Computed values

Within r²SCAN+rVV10, a free-standing (101)-oriented anatase TiO₂ film (I41/amd, 6 cation layers thick) (2×1 in-plane supercell, bare slab, 1 Zn replacing Ti plus 1 O vacancy in a 39 Å² cell, dopants in the topmost cation layer) (remark: this method missed its lab check) is found to have a dopant segregation energy referenced to the mid-film site, negative when segregation is favored of -1.152 eV per Zn.